Calculations on SiSn in P3m1 with r2SCAN yield an elastic Debye temperature of 335.8 K.
With PBEsol, we obtain for Nb3Al5 in Pmmm an elastic Debye temperature of 488.5 K.